Within HSE06 on r2SCAN geometries, an ordered alloy formed by replacing 1 out of every 8 N atoms with P in AlN (aluminum nitride) (P6_3mc, no. 186) (hexagonal wurtzite, P3m1-symmetric Al8N7P cell with no net charge, shear deformation in the (10-10)[-12-10] system, otherwise stress-free) (remark: on a coarse k-mesh that may miss the band edges) is found to have a bandgap between the highest occupied and lowest unoccupied states at the maximum of the r2SCAN stress–strain curve (zero if the guest species contributes free carriers) of 2.76 eV.
Within HSE06 on r2SCAN geometries, an O atom (bonded to 2 In, 1 Ga and 1 Zn; 2.94 Å from the defect) at an O vacancy holding one H (charge +1; as H on metal; the missing O was bonded to 1 In, 1 Ga and 1 Zn; nearest metals Zn at 1.9 Å, Ga at 2.0 Å, In at 2.2 Å, Ga at 2.6 Å and Ga at 2.9 Å) in amorphous InGaZnO4 (remark: such values missed their lab check; a learned potential made the glass; the sign means little, as η is near 1) is found to have a ¹⁷O quadrupole coupling constant (C_Q) of 1.39 MHz.
Within ωB97M-V//ωB97X-D3(BJ), RhO⁺ formation via neutral loss of OH from RhO(OH)⁺ in the gas phase (remark: not checked against measurements) is found to have a D(0 K) of 2.21 eV.
The band of the O-H stretch of OH bonded to Hf (one mode per cell) on amorphous HfO2 with 6.7 OH per nm² (1.2 nm² cell) was studied in PBEsol (remark: one small patch, and a learned potential made the glass), where its average interatomic distance in the bonds that stretch equals 0.969 Å.
Within RPBE//r2SCAN+rVV10, the reaction Ru(EtCp)2 → C14H17Ru* + H* (dissociative adsorption) on clean ruthenium (0001) surface (slab model with a 1.01 nm² lateral cell) (remark: r2SCAN+rVV10 missed its lab check on barriers; crowded by its periodic images) is found to have an activation energy with respect to the adsorbed reactant of 1.11 eV, a transition state energy with respect to the isolated reactants of 1.89 eV, an activation energy of the reverse reaction of 0.68 eV and an overall energy barrier (largest rise from any state to a later one) of 1.89 eV.
the surface reaction COH_ads → OH_ads + C_ads at the Si-terminated (110) surface of Mo5Si3 was studied in r2SCAN+rVV10//rev-vdW-DF2 (remark: not checked against measurements), where its ΔEr (each adsorbed species calculated separately) equals -0.37 eV.
Ni at the Σ3 (111)[1-10] STGB of W (bcc) (interstitial, 1.44 solute atoms/nm²) was studied in r2SCAN + Landauer transport (remark: this method missed its lab check on pure metals' clean boundaries; may not be converged), where its additional specific resistance due to the solute equals -0.24 fΩ m², its specific resistance equals 1.23 fΩ m², its average reflection probability R equals 51.1 % and its area-normalized Landauer conductance equals 0.4143 ×10¹⁵ S/m².
Within r2SCAN on PBEsol geometries, interstitial B at the 60° dislocation with Burgers vector b = 1/2⟨110⟩ in Ir (iridium) (Fm-3m, no. 225) (b = 1/2⟨110⟩, line direction ⟨110⟩, slip plane (111), defect spacing of 8.1 Å along the line) (remark: this method missed its lab check in other metals) is found to have a defect–dislocation interaction energy, with attraction counted as positive of 1.29 eV.
Within ωB97M-V/SMD//B3LYP-D4, the aqueous cleavage of the Si-O bond of Si(OH)3-OSiH3 (a cluster model of SiO2) by NH2O⁻ (3 further explicit waters, etchant at 1 mol/L, associative path) (remark: this method missed its lab check) is found to have a gas-phase electronic energy component of the Gibbs free energy of activation at 25 °C of 48.3 kJ/mol, a continuum solvation component of the Gibbs free energy barrier at 25 °C of 4.2 kJ/mol, a zero-point vibrational energy (ZPVE) contribution to the Gibbs energy of activation at 25 °C of -2.3 kJ/mol, a thermal contribution to the activation enthalpy (excluding zero-point energy) at 25 °C of -2.3 kJ/mol and a −TΔ‡S (25 °C) of 8.2 kJ/mol.
Within ωB97M-V//ωB97X-D3(BJ), an intermediate in the gas-phase ligand metathesis Rh(CH2CHCH2)(CO)2 + AlCl3 → RhCl(CO)2 + Al(CH2CHCH2)Cl2 (singlet, both breaking and forming bonds present) (remark: not checked against measurements) is found to have a H(298 K) − ΣH(free reactants, 298 K) of -67.0 kJ/mol.
a Si_3≡C• defect near the interface of SiO2 on the polar faces of 4H-SiC (0.9 Å into the 4H-SiC from its (000-1) carbon-face interface with SiO2 (interface 2)) was studied in TASK (remark: one site in one model; one charge is only metastable; the same calculation in HSE06 failed its lab check), where its +1/0 CTL referenced to the 4H-SiC VBM equals -0.33 eV.
Ru–ligand bond scission in Ru(CH3CH(CH2)CH3)F4* giving RuF4* + CH3CH(CH2)CH3* over Al-terminated RuAl(100) was studied in harmonic transition-state theory on RPBE//rev-vdW-DF2 (remark: only an estimate, as no saddle converged), where its log10(kf/s⁻¹) at 200 °C equals -4.1, its log10(kf/s⁻¹) at 300 °C equals -0.9, its log10(kf/s⁻¹) at 400 °C equals 1.4 and its log10 of the reverse rate constant in s⁻¹ at 300 °C, per site at unit coverages equals -3.2.
Sm-substituted polar orthorhombic HfO2 with Sm on 18.8% of cation sites and 4.69% of the O sites vacant to compensate it (stress-free, Hf26Sm6O61 SQS supercell, one configuration) was studied in LDA (remark: not checked against measurements; the polar phase is strongly distorted), where its BH equals 223 GPa and its polycrystalline shear modulus in the Hill approximation equals 93 GPa.
A Cl atom (bonded to Si of the surface) of reacted SiCl4 (split into Cl3Si (on Si) and Cl (on Si)) on unpassivated silicon (100) in the p(2×2) tilted-dimer structure (θ = 0.85 nm⁻²) was studied in HSE06 ΔSCF on r2SCAN+rVV10 geometries (remark: not checked against measurements; other products may be lower), where its Cl 2p3/2 XPS chemical shift referenced to the Cl atom bonded to Si in the free SiCl4 molecule equals -2.79 eV.
Within r2SCAN, the W-terminated WC-type WC(0001) / fcc Cu(111) junction (listed from the bottom up, matched at 3:4 surface cells, strained by up to 0.1%, each crystal's close-packed rows turned from the last one's by 30°) (remark: an idealized interface) is found to have an interlayer spacing (between the lower WC and the upper Cu) of 2.27 Å, a shortest C–Cu bond length across the WC(bottom)/Cu(top) interface of 3.69 Å and a shortest W–Cu bond length across the WC(bottom)/Cu(top) interface of 2.52 Å.
Within HSE06 on r2SCAN geometries, an In atom (with a share of the trapped electrons; neighbours O at 2.14, 2.16, 2.30, 2.31 and 2.38 Å; nearest metal In at 3.02 Å; 3.11 Å from the defect) at interstitial H (charge -1; as a hydroxyl; nearest metals Ga at 2.4 Å, Ga at 2.4 Å, Ga at 2.6 Å, In at 2.9 Å and In at 3.1 Å) in a-In-Ga-O (cation ratio In:Ga = 1:1) (remark: such values missed their lab check, which had only other elements; a learned potential made the glass; it may ionize in a larger cell; metals trap two of the electrons, and in HSE06 such forms are almost never as stable as charge +1; includes a lasting rearrangement of the glass) is found to have a ¹¹⁵In NMR quadrupolar coupling parameter C_Q of -241 MHz and an asymmetry parameter of the nuclear quadrupole interaction of 0.55.
dissociative ionization of gaseous AlCl3(C2H4) to AlCl3⁺ + C2H4 + 2e⁻ by electron impact was studied in PBE0-D3(BJ)//ωB97X-D3(BJ) (remark: not checked against measurements), where its thermochemical threshold at 0 K equals 11.81 eV.
The band of the O-H stretch of weakly hydrogen-bonded OH bonded to Si (one mode per cell) at the reacting site before the step O-H* + GaMe3 → O-GaMe2* + CH4 on α-cristobalite SiO2(101) slab bearing 4.9 single silanols (≡Si-OH) per square nanometer of surface (computational cell 1.6 nm² in area) was studied in rev-vdW-DF2 (remark: such values missed their lab check in r2SCAN+rVV10), where its harmonic frequency equals 3540 cm^-1.
Calcium on the silicon site (Ca_Si) in 4H-silicon carbide (at the 2a Wyckoff position with 4 C nearest neighbours, average distance 1.88 Å) was studied in r2SCAN, where its dNN(Ca–C) at q = -2 equals 2.23 Å and its calcium displacement from the lattice site in the -2 charge state equals 0.08 Å.
gaseous SiMe3 (name: trimethylsilyl radical) was studied in ωB97X-D3(BJ), where its center–ligand internuclear distance R(Si–C) equals 1.880 Å and its carbon–silicon–carbon angle equals 110 °.
Within RPBE, anti-NiAs-type rhodium monoboride is found to have a unit cell dimension a of 3.393 Å and a lattice parameter c of 4.173 Å. As measured, RhB (P63/mmc) has a = 3.309, c = 4.224 Å (hexagonal).
the dissociation step *CHCHCCHCH → *CHCHC + *C2H2 on the (110) facet of Mo was studied in RPBE//rev-vdW-DF2, where its activation barrier relative to the adsorbed reactant equals 0.61 eV.
the aqueous cleavage of the Si-O bond of Si(CH3)2(OH)-OSiH3 (a cluster model of a low-k organosilicate) by HF (3 further explicit waters, etchant at 1 mol/L, associative path) was studied in PBE0-D3(BJ)/SMD//B3LYP-D4 (remark: this method missed its lab check; the change with temperature is unreliable), where its log₁₀(k_TST/s⁻¹) per bond (80 °C, [etchant] = 1 M) equals -1.1.
Within PBEsol, the band of the antisymmetric Si-H stretch of SiH3 bonded to Ge (one mode per cell) at the reacting site before the step SiH3* → SiH* + H2(g) (at two bonded surface atoms (Ge-SiH3 and Ge-H)) on otherwise H-covered Ge(110) (1.4 nm² cell) is found to have a harmonic frequency of 2141 cm^-1.
an adatom of scandium on the L12 Al3Sc(100) surface terminated by both aluminum and scandium (most stable termination, unreconstructed) was studied in RPBE (remark: the same calculation in r2SCAN missed its lab check on pure metals' adatoms; uses lower magnetic states in which it wasn't relaxed), where its migration energy barrier equals 0.32 eV and its activation energy for diffusion (formation + migration), stoichiometric crystal at 300 °C equals 2.75 eV.
the 8-formula-unit anatase TiO2 supercell with 1 Hf substituted for Ti (pseudomorphic (101) layer, biaxial strain ε∥ = 0%, P-42m, indexed on the ideal anatase cell) was studied in PBEsol (remark: the same calculation in PBEsol on the r2SCAN+rVV10 structure missed its lab check), where its optical dielectric constant along the a axis equals 6.49, its ion-clamped dielectric constant along b equals 6.49 and its ε∞ (E ∥ c) equals 5.90.
Within ωB97M-V//ωB97X-D3(BJ), the gas-phase dissociative electron attachment e⁻ + SiCpF3 → SiCpF2⁻ (rearranged) + F (remark: not checked against measurements) is found to have a thermochemical threshold at 0 K of 4.63 eV.
loss of one Cl atom from adsorbed SiClI to the surface, forming SiI* and Cl*, on Si-terminated CoSi2(111) was studied in rev-vdW-DF2, where its Cl-Si bond length in the transition state (breaking bond) equals 2.68 Å, its ν_imag of the transition state (magnitude, slab frozen) equals 111 cm^-1, its q_ads(TS), net Bader charge equals -0.39 e and its ΔZPE‡ (forward) equals -0.02 eV.
the fourth transition state in the aqueous cleavage of the Si-O bond of Si(OH)3-OSi(OH)3 (a cluster model of SiO2) by acid hydrolysis with H3O⁺ (4 further explicit waters, etchant at 1 mol/L, associative path; at this point: Si-O breaks) was studied in ωB97M-V/SMD//B3LYP-D4, where its Si-O Wiberg bond order (bond to the leaving group) equals 0.23, its intrinsic atomic orbital (IAO) charge on the Si center equals 1.91 e and its partial charge on the leaving oxygen from intrinsic atomic orbital analysis equals -0.87 e.
MeSH adsorbed on bare Cu(111) (molecularly adsorbed at 1.14 per nm²) was studied in rev-vdW-DF2, where its shortest bond from adsorbate S to surface Cu equals 2.35 Å.
Hf2Si (dihafnium silicide) (I4/mcm, no. 140) (ideal stoichiometry) was studied in RPBE + transition-state theory with r2SCAN vibrations (remark: the same calculation in r2SCAN missed its lab check on diffusion in compounds; a lower path may exist), where its activation energy for net-transport (non-tracer) diffusion of whole formula units in the basal plane at 300 °C equals 5.86 eV, its lg(D⊥c/(cm²/s)) for net, non-tracer transport of complete formula units, T = 100 °C equals -78.0, its lg(D⊥c/(cm²/s)) for net, non-tracer transport of complete formula units, T = 300 °C equals -50.4 and its lg(D⊥c/(cm²/s)) for net, non-tracer transport of complete formula units, T = 400 °C equals -42.7.
An O atom (bonded to 3 In and 1 Ga at 1.82 to 2.52 Å) in amorphous 5:1:6 indium-gallium-zinc oxide (melt-quench model no. 1, without defects) was studied in r2SCAN (remark: such values missed their lab check; a learned potential made the glass), where its ¹⁷O quadrupole coupling constant (C_Q) equals -4.08 MHz and its asymmetry parameter of the nuclear quadrupole interaction equals 0.30.